At the r2SCAN+rVV10 level, the etch step (*CH2)SiF(CH3)2 + HF(g) + NH3(g) → *CH3 + NH3(g) + SiF2(CH3)2(g) (HF breaking the last Si-C back bond, with NH3 as the proton's relay) on (101) surface of α-cristobalite SiO₂ with a single-silanol density of 4.9 nm⁻² (supercell cross-section 1.63 nm²) (remark: not checked against measurements; a proton is already shared or passed in the adsorbed state) shows a coadsorption energy E_coads of both reactant molecules (negative = bound) of -1.65 eV.